Calculated properties

N<sub>3</sub>Cl (space group Cmc2<sub>1</sub>, orthorhombic), pressurized to 8 GPa | r2SCAN+D3(BJ) | lowest optical-branch frequency at the BZ center (negative for an imaginary mode) 106.7 cm^-1
Ca₈SeSTe₆ (space group No. 25) | DD-RSH-CAM | calculated VBM–CBM gap 3.80 eV
CuCrSe<sub>2</sub> (space group R3m, rhombohedral), pressurized to 10 GPa | DFT (r2SCAN) | average DOS within approximately ±0.2 eV of the Fermi level 0.057 states/eV per atom | spin polarization near the Fermi level 83.62 % | largest atomic spin magnetic moment 2.939 μB
AuAsO<sub>2</sub> (space group P2<sub>1</sub>/m, monoclinic) | DFT (PBEsol) | volume per atom 14.5 Å³/atom
Sn<sub>2</sub>CN<sub>4</sub> (space group Aea2, orthorhombic), -1.2% [001] uniaxial strain | DD-RSH-CAM | calculated smallest direct gap 4.032 eV
WPt<sub>2</sub>Cu (space group P4/mmm, tetragonal) | r2SCAN+SOC | volume per atom 14.4 Å³/atom
AgNi<sub>2</sub>VS<sub>4</sub> (space group P-42m, tetragonal) | DFT (PBEsol) | bulk elastic modulus 46 GPa
HfNbC (space group R3m, rhombohedral), constrained to the TiNbC lattice | DFT (r2SCAN) | average DOS within approximately ±0.2 eV of the Fermi level 0.597 states/eV per atom | average band velocity magnitude at E<sub>F</sub> 4.178 10⁵ m/s | polarization-averaged intraband plasma energy 5.025 eV | free-carrier plasma energy in the ab plane 4.797 eV | Drude plasma energy ħω_p along the c axis 5.453 eV | orientation-averaged ρλ product 9.898 10⁻¹⁶ Ω m²
AcZn<sub>2</sub>VN<sub>4</sub> (space group I-42m, tetragonal), -2% [001] uniaxial strain | mBEEF | calculated VBM–CBM gap 1.49 eV
CaBiS<sub>2</sub>Cl (space group C2/m, monoclinic) | SevenNet-l3i5 (machine-learned potential) | G<sub>Hill</sub> 11.98 GPa | polycrystalline Young's modulus (Hill) 30.88 GPa | Poisson's ratio (Voigt–Reuss–Hill average) 0.289 | polycrystalline longitudinal sound velocity 3.089 km s⁻¹ | v<sub>t</sub> (polycrystal) 1.682 km s⁻¹ | Θ<sub>D</sub> (elastic) 185.4 K
Hf<sub>2</sub>SnSiO<sub>8</sub> (space group Cmm2, orthorhombic) | DFT (PBEsol) (remark: without LO-TO splitting) | highest-frequency Γ mode without LO–TO splitting 813 cm^-1
MgCd<sub>2</sub>HgO<sub>4</sub> (space group Cmmm, orthorhombic) | SevenNet-l3i5 (machine-learned potential) | maximum zone-centre phonon frequency ω<sub>max</sub> of the modelled cell 431.8 cm^-1
VSn2Se4Te2 (space group C2/m) | r2SCAN+rVV10 (remark: not the ground state) | average DOS within approximately ±0.2 eV of the Fermi level 0.586 states/eV per atom | spin polarization near the Fermi level 35.77 % | largest atomic spin magnetic moment 1.837 μB
Sc3N2 (space group P-3m1), +1.5% biaxial strain in the (0001) plane, other dimensions held | PET-OMat-S (machine-learned potential) (remark: without LO-TO splitting) | highest-frequency Γ mode without LO–TO splitting 510 cm^-1
TiNi<sub>2</sub>Si<sub>2</sub> (space group I4/mmm, tetragonal) | DFT (r2SCAN) | lowest optical-branch frequency at the BZ center (negative for an imaginary mode) 168.2 cm^-1
tetragonal PbTiO<sub>3</sub> (space group P4mm, tetragonal) | hybrid DFT (HSE06) | calculated smallest direct gap 3.994 eV
Ca<sub>2</sub>AuCuP<sub>2</sub> (space group P-6m2, hexagonal), (10-10) in-plane biaxial strain of -1% | v2-sregTM | average DOS within approximately ±0.2 eV of the Fermi level 0.200 states/eV per atom
Ge<sub>5</sub>Si (space group P3m1, trigonal), -0.8% [0001] uniaxial strain | DFT (r2SCAN) | volume per atom 22.2 Å³/atom
GaAlPSb (space group R3m, rhombohedral) | PBEsol+D3+SOC (remark: doubtful: the gap is so narrow that the bands may be crossed or inverted) | calculated smallest direct gap 0.164 eV
GaAl<sub>3</sub>SbAs<sub>3</sub> (space group R3m, rhombohedral) | M08-HX | calculated VBM–CBM gap 3.04 eV
cubic CaSiO3 perovskite (space group Pm-3m), +3% biaxial strain in the (110) plane | DFT-LDA | energy difference ΔE with respect to the unstrained lattice 25.93 meV atom⁻¹ | mean in-plane normal stress in the tension-positive convention 15.17 GPa
NaFeO6Cl (space group P312) | r2SCAN+rVV10 | formation energy per atom -0.55 eV/atom
SbGaO<sub>2</sub>S (space group P4mm, tetragonal) | hybrid DFT (HSE06) | formation energy per atom -1.18 eV/atom
MgAgInSn (space group P3m1, trigonal), constrained to the MgPdInSn lattice | SOGGA | average DOS within approximately ±0.2 eV of the Fermi level 0.289 states/eV per atom | average band velocity magnitude at E<sub>F</sub> 9.182 10⁵ m/s
Ti<sub>4</sub>As<sub>4</sub>TeSe<sub>3</sub> (space group C2, monoclinic) | DFT (r2SCAN) | formation energy per atom -0.92 eV/atom
CdZn<sub>3</sub>Te<sub>2</sub>Se<sub>2</sub> (space group Amm2, orthorhombic) | DFT (PBEsol) (remark: doubtful) | mean high-frequency relative permittivity 8.628 | zero-frequency electronic refractive index (directional average) 2.937
SrRu<sub>2</sub>GeP (space group I4mm, tetragonal) | MS-PBEl | average DOS within approximately ±0.2 eV of the Fermi level 0.462 states/eV per atom
Ni<sub>2</sub>Co<sub>3</sub>Pd (space group P-6m2, hexagonal) | DFT (PBEsol) | average DOS within approximately ±0.2 eV of the Fermi level 1.037 states/eV per atom | spin polarization near the Fermi level -68.71 % | largest atomic spin magnetic moment 1.809 μB
CsCuAlF<sub>6</sub> (space group C2, monoclinic), constrained to the CsAgAlF<sub>6</sub> lattice | DFT (PBEsol) | lowest optical-branch frequency at the BZ center (negative for an imaginary mode) 49.31 cm^-1
Al3GaN2As2 (space group Amm2) | HISS | volume per atom 15.6 Å³/atom
MgCd<sub>2</sub>F<sub>6</sub> (space group P-31m, trigonal) | DFT-LDA | hole eff. mass (directional harmonic avg.) 1.792 m0
Ti<sub>2</sub>Ni (space group I4/mmm, tetragonal), (001) in-plane biaxial strain of +2.4% | DFT-LDA (remark: without LO-TO splitting) | highest-frequency Γ mode without LO–TO splitting 328 cm^-1